At the PBEsol level, the (11-20) facet of Gd<sub>2</sub>CCl in R-3m (5.5 Å thin film) shows a DOS near E<sub>F</sub> (about ±0.2 eV) of 0.597 states/eV per atom, a spin polarization around the Fermi energy of -3.53 % and a highest spin moment of any atom of 7.012 Bohr magnetons.

At the MS1 level, a (100) film of Ir8Rh (about 8 Å thick ({110} on the underlying cubic axes)) shows a DOS near E<sub>F</sub> (about ±0.2 eV) of 1.114 states/eV per atom.

According to r²SCAN, substitutional molybdenum on the manganese site (Mo<sub>Mn</sub>) in AgAu<sub>4</sub>Mn in P4/mmm (1/4 substitution) (remark: not the ground state) has an energy of substitution of 2.09 eV.

According to r2SCAN-L, Al<sub>4</sub>Ga<sub>4</sub>N<sub>7</sub>As in Cm has a DOS near E<sub>F</sub> (about ±0.4 eV) of 0.035 states/eV per atom.

At the r²SCAN level, a neutral U vacancy in U2O2Te in I4/mmm (25-atom cell) (remark: doubtful) shows a DOS near E<sub>F</sub> (about ±0.4 eV) of 0.606 states/eV per atom and a spin polarization around the Fermi energy of 99.40 %.

According to PBEsol, the (001) surface of KCl3 in P-1 (7.6 Å film) has a calculated band gap of 2.79 eV.

According to HSE03, Zr3Ti2N5 in I4/mmm has a DOS near E<sub>F</sub> (about ±0.2 eV) of 0.358 states/eV per atom.

According to PET-OMat-S (machine-learned potential), a neutral Si vacancy (site 1 of 4) in PbSi2C3 in P3m1 (36-atom cell, from the pure elements) has an E<sub>form</sub> of 1.86 eV.

At the r²SCAN level, a neutral yttrium vacancy (V<sub>Y</sub>) in ScY<sub>3</sub>O in Pm-3m (35-atom host supercell) shows a DOS near E<sub>F</sub> (about ±0.4 eV) of 1.167 states/eV per atom.

At the HSEsol level, a (110) film of AgBr (about 14 Å thick) shows a calculated band gap of 1.92 eV.

At the PBEsol level, substitutional aluminum on the gallium site (Al<sub>Ga</sub>) (site 2 of 4) in ordered GaP<sub>0.125</sub>As<sub>0.875</sub> in R3 (1/16 substitution) (remark: doubtful: it includes the strain energy of another functional's geometry) shows an energy of substitution of -0.23 eV.

According to HSE06, a neutral zirconium vacancy (V<sub>Zr</sub>) in ZrCrCN in R3m (supercell size: 28 atoms, reference: pure elements) (remark: not the ground state; doubtful: it includes the strain energy of another functional's geometry) has an E<sub>form</sub> of 8.40 eV.

At the LDA level, Cu<sub>2</sub>Ir<sub>2</sub>SO<sub>5</sub> in Cm (remark: doubtful: it includes the strain energy of another functional's geometry) shows a ΔH<sub>mix</sub> relative to IrCuO<sub>3</sub> (C2/m) and IrCuS<sub>3</sub> (C2/m) of 61.75 meV/atom.

According to PBEsol, the (100) facet of Ga<sub>3</sub>N<sub>2</sub>P in Imm2 (5.1 Å thin film) has an electron affinity χ of 4.36 eV.

At the PBEsol+DMFT level, Pd substituting for Cu in orthorhombic Cu2GeSe3 in Imm2 (1 in 10) shows a maximum PM-phase persistent d-shell moment of 0.120 Bohr magnetons and a largest equal-time local magnetic moment of any d shell of 0.743 Bohr magnetons.

At the r²SCAN level, K<sub>6</sub>AsBi in P-6m2 shows an atomic volume of 41.3 Å3/atom.